rev-vdW-DF2//r²SCAN+rVV10 predicts that the reaction [C2H3O2]* + CoCp2 → C5H5* + [C2H3O2]Co(C5H5) (CoCp2 = bis(cyclopentadienyl)cobalt) at a full inhibitor layer of acetic acid (bound by AcOH + OH* → C2H3O2* + H2O; 3.4 per nm²), less one molecule per cell, on a-SiO2 slab with 4.1 surface OH per nm² (1.45 nm² cell) (remark: not checked against measurements; one patch of a glass that a learned potential made; the slab has a lower form) has a reaction energy between isolated reactants and isolated products of 1.51 eV.
optB88-vdW//rev-vdW-DF2 predicts that the reaction Ru(C2H5)Cp(CO)2* → Ru(C2H4)Cp(CO)2* + H* on Ru(10-11) (remark: this method puts whole depositions too far uphill; a ligand is bound by another atom than usual) has a reaction energy E_rxn, non-interacting separate adsorbates of -1.82 eV.
r²SCAN+rVV10//rev-vdW-DF2 gives the loss of one H atom from adsorbed CHCCCH to the Mo(321) surface, leaving CHCCC* and H* (remark: not checked against measurements) a reaction energy E_rxn, non-interacting separate adsorbates of -0.41 eV.
RPBE//rev-vdW-DF2 gives the decomposition of adsorbed SiH2OCH(CH2N(CH3)2)(CH3) to adsorbed 1-dimethylamino-2-propoxide and adsorbed SiH2 on Cu(111) (dmap: 1-dimethylamino-2-propoxide) (remark: not checked against measurements) a reaction energy E_rxn, non-interacting separate adsorbates of 0.90 eV.
optB88-vdW//rev-vdW-DF2 predicts that the surface reaction CH3CH2C(O)CHCHCHCH* + O* ⟶ CH3CHC(O)CHCHCHCH* + OH* on the Ir(111) slab (remark: not checked against measurements) has a reaction energy E_rxn, non-interacting separate adsorbates of -0.09 eV.
rev-vdW-DF2//r²SCAN+rVV10 gives the reaction [S]* + Hf(OtBu)4 → OtBu* + [S]Hf(OtBu)3* (Hf(OtBu)4 = tetrakis(tert-butoxo)hafnium) at a full inhibitor layer of butanethiol (bound by BuSH → C4H9* + S* + ½ H2; 2.7 per nm²), less one molecule per cell, on bare (110) face of tungsten (1.48 nm² cell) (remark: not checked against measurements) a reaction energy before product desorption, relative to the separated reactants of -0.08 eV.